DFT results

compound & functional & shortest P-Rh distance (adsorbate P, surface Rh) [angstrom] & d_F–P of the adsorbed species [angstrom] \\
\hline
PF$_3$_ads on rhodium (111) & rev-vdW-DF2 & 2.14 & 1.58 \\